{"compound": "OH-terminated amorphous HfO2 (6.7 OH nm⁻²)", "system": "reaction O-H* + Hf(NMe2)4 → O-Hf(NMe2)3* + HNMe2 (Hf(NMe2)4 = tetrakis(dimethylamido)hafnium) at a full inhibitor layer of butyl(dimethylamino)dimethylsilane (bound by SiMe2(nBu)(NMe2) + H* → SiC6H15* + C2H7N; 2.5 per nm²), less one molecule per cell,, cell footprint 1.19 nm², gas pressure set to 10 Pa", "method": "transition-state theory on HSE06-D3(BJ)//r2SCAN+rVV10", "remark": "not checked against measurements; one patch of a glass that a learned potential made; with estimated vibrations", "Arrhenius activation energy for reaction from the adsorbed state (250 °C) [eV]": 0.05, "log10 of the first-order rate constant for reaction of the adsorbed species, in s⁻¹, at 250 °C": 12.6, "log10 of the reverse rate constant in s⁻¹ at 250 °C": 7.8, "log10 of the reaction probability at 250 °C": -5.5}
{"compound": "bare (100) face of TiN", "system": "tricarbonyl(trimethylenemethane)ruthenium adsorbed on a full inhibitor layer of CF3C2H4SH (bound by CF3C2H4SH → C3H4SF3* + ½ H2; 5.6 per nm²), less one molecule per cell,, cell footprint 1.78 nm², gas pressure set to 10 Pa", "method": "transition-state theory on rev-vdW-DF2//r2SCAN+rVV10", "remark": "not checked against measurements; its electronic state is in doubt; with estimated vibrations", "log10 of the equilibrium fractional coverage by the intact molecule at 250 °C, ignoring reactions": -9.9}
{"compound": "clean (111) facet of Cu", "system": "tricarbonyl(trimethylenemethane)ruthenium adsorbed on a full inhibitor layer of octylphosphonic acid (bound by OctPO3H2 → PC8H18O3* + ½ H2; 5.4 per nm²), cell footprint 1.48 nm², gas pressure set to 10 Pa", "method": "transition-state theory on optB88-vdW//r2SCAN+rVV10", "remark": "not checked against measurements; with estimated vibrations", "log10 of the equilibrium fractional coverage by the intact molecule at 250 °C, ignoring reactions": -10.2}
{"compound": "bare W(110)", "system": "reaction C6H5S* + H2 → PhSH + H* at a full inhibitor layer of benzenethiol (bound by PhSH → C6H5S* + ½ H2; 2.0 per nm²), 1.48 nm² cell", "method": "rev-vdW-DF2//r2SCAN+rVV10", "remark": "r2SCAN+rVV10 missed its lab check on layers' densities and losses", "energy of the adsorbed products relative to the separated reactants [eV]": 1.14, "reaction energy to the fully separated products, referenced to the separated reactants [eV]": 3.61, "reaction energy for desorption of the gaseous product [eV]": 2.47}
{"compound": "clean (0001) facet of Ru", "system": "reaction [C4H9S]* + Hf(MeCp)2Me2 → Me* + [C4H9S]Hf(MeCp)2Me (Hf(MeCp)2Me2 = dimethylbis(methylcyclopentadienyl)hafnium) at a full inhibitor layer of butanethiol (bound by BuSH → C4H9S* + ½ H2; 5.7 per nm²), 1.57 nm² supercell", "method": "optB88-vdW//r2SCAN+rVV10", "remark": "not checked against measurements; a structure isn't fully relaxed; an inhibitor lifts off the surface, over an unknown barrier; from a constrained structure, not a true saddle", "transition-state energy referenced to the reactants at infinite separation [eV]": 3.01, "energy barrier with respect to the adsorbed state [eV]": 3.81}
{"compound": "methylated amorphous SiO2 (a model of SiOCH), with 2.8 Si-CH3 and 1.4 OH per nm²", "system": "reaction [C2H3O2]* + Ru(PhEt)(Et-chd) → [C2H3O2]Ru(PhEt)* + Et-chd (Ru(PhEt)(Et-chd) = (1-ethyl-1,4-cyclohexadiene)(ethylbenzene)ruthenium) at a full inhibitor layer of acetic acid (bound by AcOH + OH* → C2H3O2* + H2O; 0.7 per nm²), 1.45 nm² cell, gas at 10 Pa", "method": "transition-state theory on HSE06-D3(BJ)//r2SCAN+rVV10", "remark": "not checked against measurements; crowded by its periodic images; no saddle was found; one patch of a glass that a learned potential made; the products lie above the transition state; the slab may have a lower form; with estimated vibrations", "base-10 logarithm of the per-site net rate in s⁻¹ at 150 °C, assuming no competing reactions": -27.4, "base-10 logarithm of the per-site net rate in s⁻¹ at 250 °C, assuming no competing reactions": -21.3, "base-10 logarithm of the per-site net rate in s⁻¹ at 350 °C, assuming no competing reactions": -17.2}
{"compound": "model ruthenium native oxide, disordered RuO2 on Ru(0001), OH density 3.8 per nm²", "system": "reaction O-H* + MoO2Br2 → O-MoO2Br* + HBr, cell footprint 1.57 nm², gas pressure set to 10 Pa", "method": "transition-state theory on optB88-vdW//r2SCAN+rVV10", "remark": "not checked against measurements; its electronic state is in doubt; one patch of a glass that a learned potential made; the product isn't quite the equation's", "−k_B d ln k_des/d(1/T) of the gaseous product at 250 °C [eV]": 0.56, "log10[k_des(product) (s⁻¹)] at 250 °C": 9.4}